DFT results

Q: What does r2SCAN give for OsNiSb4 (P21/c)?
A: The net magnetic moment is 0.00 μB per atom.

Q: What does r2SCAN+rVV10 give for YScO2 (R-3m)?
A: The net magnetic moment is 0.00 μB per atom.

Task: estimate the r2SCAN+rVV10 result for orthorhombic Sr2Si (Pnma).
Answer: net magnetic moment 0.00 μB per atom

Task: estimate the HSE06+D3 result for AlBi2S4Cl (C2/m).
Answer: net magnetic moment 0.00 μB per atom